DFT results

* orthorhombic Ni2Ge(010) surface, thickness t = 7.6 Å: PET-OMat-S (machine-learned potential) surface energy 1.6 J/m²